Computed values

Crystal & Space group & Case & Theory & Remark & Result \\
\hline
NiAgPd$_{2}$In$_{2}$ & P3m1 & keeping the NiAgCu$_{2}$In$_{2}$ lattice & hybrid DFT (HSE06) & - & DOS near E$_{F}$ (about ±0.2 eV) 0.318 states/eV per atom \\
C13H10N4O5 & C2 & - & PBEsol+D3(BJ) & - & calculated smallest direct gap 1.893 eV \\
C15H10O2 & P-1 & - & GW (G₀W₀@r2SCAN) & - & calculated energy band gap 3.59 eV \\
NbNi$_{5}$Pd$_{3}$ & Imm2 & keeping the NbPd$_{3}$Au$_{5}$ lattice & DFT (PBEsol) & - & calculated energy band gap 0.00 eV \\
Nb$_{2}$Co$_{2}$GaBi & I$\bar{4}$2d & - & hybrid DFT (HSE06) & - & calculated smallest direct gap 1.328 eV; hole eff. mass (directional harmonic avg.) 0.716 m₀; arithmetic mean of the Voigt and Reuss shear moduli 87.32 GPa; E$_{Hill}$ 224.0 GPa; second-order elastic constant C$_{11}$ 314.9 GPa; second-order elastic constant C$_{12}$ 104.4 GPa \\
Ca$_{2}$FeBiO$_{6}$ & C2/m & - & HSE12 & not the ground state & largest on-site spin moment 4.260 Bohr magnetons \\
Ca$_{2}$FeO$_{3}$Br & P4/nmm & - & DFT (LDA) & not the ground state & DOS near E$_{F}$ (about ±0.4 eV) 0.342 states/eV per atom; spin polarisation near the Fermi level -72.83 %; largest on-site spin moment 3.639 Bohr magnetons \\
copper(II) aluminate spinel & - & pressurized to 3 GPa & DFT (r2SCAN) & - & DOS near E$_{F}$ (about ±0.4 eV) 0.422 states/eV per atom; spin polarisation near the Fermi level -96.61 %; largest on-site spin moment 0.668 Bohr magnetons \\